At the HISS level, an O vacancy with added N near the interface of amorphous Al2O3 on amorphous InGaZnO4 (2.5 Å into the amorphous InGaZnO4 from interface 2) (remark: one site in one model; includes a wider rearrangement of the stack; an unsure charge correction; the same calculation in HSE06 missed its lab check) shows an ε(+3/+2) − E_VBM, a-InGaZnO₄ of 1.80 eV.
According to hybrid DFT (HSE06), V_O with added N near the a-SiO₂/a-InGaZnO₄ interface (model 2) (2.3 Å into the a-InGaZnO₄ from interface 1) (remark: one site in one model; a metastable level; the glass itself may hold the carrier; includes a wider rearrangement of the stack; this method missed its lab check) has an ε(+1/0) − E_VBM, a-InGaZnO₄ of 2.33 eV.